(0001) Hf3Sb surface [P6_3/mmc], d_slab = 10.3 Å | DFT-PBE | work function Φ: 4.08 eV
In3P2Sb [Imm2] | DFT-PBEsol | volume per atom: 28.0 Å³ per atom
KNa3Ba2Sn2O8 [P1] | DFT-PBEsol | volume per atom: 16.0 Å³ per atom
P4Te3 [R-3m], neutral Te_{P} (3-fold site), simulation box of 28 atoms | DFT (LDA) | DOS within ~0.4 eV of EF: 0.316 states/eV per atom
GeSi2N4 [Pm] | DFT (LDA) | theoretical largest Eg near the Fermi energy: 3.499 eV | theoretical ε(lowest unoccupied) − ε(highest occupied): 3.499 eV
ZrCu2Cd [Fm-3m], Au_{Cu}, 1/16 substitution | DFT-PBEsol | DOS within ~0.4 eV of EF: 0.401 states/eV per atom
(11-20) K2PtC2 surface [P-3m1], d_slab = 10.2 Å | DFT-r2SCAN | ionization potential: 2.21 eV
(111) Co surface [Fd-3m], d_slab = 9.4 Å | DFT-PBEsol | net spin moment: 1.71 μB/atom
Cd4S3Te [R-3m], (11-20) surface, 7.8 Å film | AM05 (remark: doubtful: it includes the strain energy of another functional's geometry) | surface energy γ: 0.50 J/m2
ZrCuSiAs [P4/nmm], Ta_{Zr}, 1/8 substitution | DFT-PBEsol | DOS within ~0.4 eV of EF: 0.235 states/eV per atom
Ti4CoAl7 [Pmmm] | DFT (LDA) (remark: not the ground state) | DOS within ~0.4 eV of EF: 0.719 states/eV per atom | maximum site-projected spin moment: 0.001 μB
NbMo3As4 [Pm], neutral V_{Mo} (site 1 of 3), biaxial ε∥ = -1%, (001) plane in the ordered lattice's basis, cell size 32 atoms | DFT-PBEsol | DOS within ~0.4 eV of EF: 0.515 states/eV per atom